DFT-r2SCAN gives a hafnium-on-yttrium substitution (Hf_{Y}) in CaO4Y2 (Cmcm) (1 in 8) (remark: doubtful) a substitutional energy of 1.2 eV.